DFT (PBEsol) predicts that MgLa2GaN in P4/mmm has a B_0 of 75 GPa.

DFT (PBEsol) predicts that Na2HgSe2 in I4/mmm ((001) in-plane biaxial strain of +0.8%) has a strain-induced change in total energy of 0.575 meV per atom and a mean in-plane stress (negative in compression) of 0.388 GPa.

r2SCAN meta-GGA predicts that GaAl4BAs6 in Cm has a calculated energy gap of 0.95 eV.

DFT (PBEsol) gives BaAg2AlSn in Imm2 a B_0 of 57 GPa.

r2SCAN meta-GGA predicts that CoPtSi4 in R-3m has a phonon contribution to the basal-plane electrical resistivity at room temperature of 10.28 μΩ·cm, an e-ph resistivity at room temperature (I ∥ c) of 16.60 μΩ·cm, a λ_ep of 0.275 and a mean free path of electrons at room temperature of 15.89 nm.

DFT-LDA gives VMnGa in I4mm (-1.5% axial strain in the [001] direction) a wavenumber of the lowest-lying optical phonon at the Brillouin zone centre (negative if imaginary) of 196.1 1/cm.

PBEsol+D3 predicts that Ga2SiTe in I-42d (remark: without LO-TO splitting) has a highest optical phonon frequency at Γ of 415 1/cm.

r2SCAN meta-GGA predicts that Ti6Al2C in P4/mmm has a formation energy of -0.50 eV per atom.

HSE06 hybrid DFT predicts that LiICl2 in R-3m has a calculated minimum direct band gap of 3.468 eV.

DFT (PBEsol) gives LiAlC2O6 in R-3 a Hill shear modulus of 54.65 GPa, an aggregate Young's modulus Y (VRH) of 134.7 GPa, a second-order elastic constant C11 of 258.5 GPa, a second-order elastic constant C12 of 43.58 GPa and a second-order elastic constant C13 of 21.19 GPa.

LDA+SOC gives Mn3PtAs in P-4m2 a magnetic moment of 0.00 μB/atom.

MACE-MPA-0 (machine-learned potential) gives Mg2LiInSe4 in Cm an average volume per atom of 27.2 Å^3/atom.

PET-MAD-S 1.6 (machine-learned potential) predicts that CsZnTlF4 in I4mm (remark: without LO-TO splitting) has a highest optical phonon frequency at Γ of 407 1/cm.

HSE06 hybrid DFT predicts that CsZnAs in C2/m (at 4 GPa) has a calculated energy gap of 1.75 eV.

PET-OMat-S (machine-learned potential) gives GaAl3PBi3 in Cm a formation energy of -0.01 eV per atom.

WC gives Mg3Y6Al2In in Immm a calculated energy gap of 0.00 eV.